Simulation summary

Crystal, Symmetry, Theory, Remark, Enthalpy of formation [eV per atom]
hexagonal Tl3I2Br, P-6m2, LDA, -, -0.90
ScAlN2, C2/m, r2SCAN, doubtful: it includes the strain energy of another functional's geometry, -1.71